Crystal	Symmetry	Case	Functional	Remark	Result
zirconium diboride	#191	Os impurity, rich limits from the elemental reference phases or the onset of spontaneous vacancy formation, neglecting secondary compound phases	optB86b-vdW on r2SCAN geometries	the same calculation in r2SCAN missed its lab check; may not be converged with the cell's size; this route is in doubt	equilibrium Ea for Zr-vacancy-assisted diffusion from the ground-state site, Zr-rich 10.02 eV; Q (V_Zr mechanism, equilibrium, B-rich, from the most stable site) 6.63 eV
zirconium disilicide	#63	Ru impurity, rich limits from the elemental reference phases or the onset of spontaneous vacancy formation, neglecting secondary compound phases	RPBE on r2SCAN geometries	the same calculation in r2SCAN missed its lab check	equilibrium Ea for Zr-vacancy-assisted diffusion from the ground-state site, Zr-rich 9.37 eV; Q (V_Zr mechanism, equilibrium, Si-rich, from the most stable site) 6.05 eV